Simulation summary

| Compound | System | Method | Remark | Result |
|---|---|---|---|---|
| beta-trisilicon tetranitride | O–O defect pair (O_N–O_i), charge -3, on the N site with 3 Si at 1.73 to 1.74 Å, atom: O with 2 Si at 1.73 to 1.76 Å, part of the defect | r2SCAN ΔSCF | such values missed their lab check | ΔEB(O 1s) relative to O_N (q = +1) -6.53 eV; initial-state O 1s binding-energy shift with respect to the O_N defect with charge +1 -6.37 eV; final-state relaxation contribution to the O 1s BE shift (reference: O on the N sublattice at charge +1) -0.16 eV |
| monoclinic hafnium(IV) oxide | substitutional W on the Hf site | r²SCAN | this charge state isn't settled | minimum W–O interatomic distance in charge state -2 2.04 angstrom; displacement of W from the lattice site in charge state -2 0.46 angstrom |
| methylated amorphous SiO2 with 2.8 Si-CH3/nm² and 1.4 OH/nm² (model of SiOCH) | inhibitor layer of bis(dimethylamino)dimethylsilane (bound by SiMe2(NMe2)2 + H* → SiC4H12N* + C2H7N), 1.45 nm² of surface per supercell | ωB97M-V//r2SCAN+rVV10 | r2SCAN+rVV10 missed its lab check on layers' densities and losses; another form might fill its gaps; one patch of a glass that a learned potential made; the slab may have a lower form | stepwise reaction energy per added molecule for a coverage increase from 0 to 0.7 molecules/nm² -1.17 eV; stepwise reaction energy per added molecule for a coverage increase from 0.7 to 1.4 molecules/nm² 0.11 eV |
| rutile-type TiO2 with 1 Al and 1 Sb substituted on the Ti sublattice per 8-formula-unit cell | minimum-energy arrangement among those tried, cell and ions relaxed to zero stress, Cm, a ≤ b along the undistorted rutile axes, single-domain state, fixed cell, 0 K | PBEsol | the same calculation in r2SCAN+rVV10 missed its lab check; functionals disagree on whether it's polar; the cell is polar, so this may be a frozen ferroelectric's response; undoped rutile TiO2 comes out much too soft | effective dielectric constant along the c axis over a ±1 MV/cm field range 139; change in c-axis polarization on applying 1 MV/cm along c with the stiffer polarity 11.92 μC cm⁻²; Wst at 1 MV/cm (along c, stiffer sense) 5.31 J/cm³; P_ind (1 MV/cm, c axis, softer polarity) 12.56 μC cm⁻²; dielectric energy storage density at 1 MV/cm along the more polarizable of the +c and −c directions 5.68 J/cm³ |
| oxidation of the Ge–Si bond in the SiGe cluster model GeH2(SiH3)-SiH3 by H2SO5 in aqueous solution | extra explicit H2O: 3, etchant: 1 M and preassociated, oxidation: single-step | PBE0-D3(BJ)/SMD//B3LYP-D4 | this method missed its lab check | Gibbs energy change ΔG for forming the prereaction complex from the separated reactants at 25 °C 30.3 kJ mol⁻¹; Gibbs energy of the transition state relative to the separated reactants (Ge-O forms, Si-O forms, Ge-Si breaks, O-O breaks and 2 H transfers, 25 °C) 108.9 kJ/mol; ΔG of the product complex vs. separated reactants (25 °C) -401.8 kJ mol⁻¹ |
| a-InGaZnO4 (cooling rate 3 K/ps) | O atom (bonded to 2 In and 1 Zn; 3.63 Å from the defect) at an O vacancy (charge +2; the missing O was bonded to 1 Ga and 2 Zn; nearest metals Ga at 2.0 Å, Zn at 2.1 Å, Zn at 2.7 Å, Ga at 3.1 Å and Ga at 3.1 Å) | r²SCAN | not checked against measurements; a learned potential made the glass; the structure isn't a minimum in HSE06; includes a lasting rearrangement of the glass; without the cell's charged background, about 0.2 eV higher per unit of positive charge; with the core hole its sign may differ | O 1s BE shift (initial state only) vs. mean O BE of the defect-free film -0.41 eV; initial-state chemical shift of the O 1s XPS binding energy from the same atom's defect-free value -0.43 eV |
| gas-phase reaction Ru(EtCp)(dmpd) + Si(NH2)4 → Ru(NHSi(NH2)3)(EtCp) + Hdmpd | second reactant: a molecular model of an amino group; surface modeled: silicon nitride; Hdmpd: 2,4-dimethyl-1,3-pentadiene, dmpd: 2,4-dimethylpentadienyl | transition-state theory with Eckart tunneling on ωB97M-V//ωB97X-D3(BJ) | not checked against measurements | high-pressure-limit log₁₀(reaction efficiency per collision) at 100 °C -21.7; high-pressure-limit log₁₀(reaction efficiency per collision) at 200 °C -18.5; high-pressure-limit log₁₀(reaction efficiency per collision) at 300 °C -16.4; high-pressure-limit log₁₀(reaction efficiency per collision) at 400 °C -14.9 |
| a Si vacancy with added 2 H near the interface of SiO2 on 4H-SiC(11-20) | 2.3 Å into the 4H-SiC from interface 1 | HSE06 | one site in one model; the defect moves or rebonds away from this site; not checked against measurements | binding energy (positive if bound) relative to 2 separate atoms of interstitial H 6.8 Å into the 4H-SiC (Fermi level at mid-gap of 4H-SiC) 6.50 eV |